Computed values

According to PBEsol, delta-Ni₂Al₃ has a resistivity times mean free path, ρλ (along c) of 18.75 10⁻¹⁶ Ω m².
At the PBEsol level, TiZrN2 in P-6m2 shows a resistivity times mean free path, ρλ (along c) of 8.081 10⁻¹⁶ Ω m².